Simulation summary

| crystal | symmetry | system | method | E_surf [J/m^2] |
|---|---|---|---|---|
| orthorhombic ordered HfTa0.5Nb0.5Ge (001) | Immm, no. 71 | 7.3 Å slab | PBEsol | 1.87 |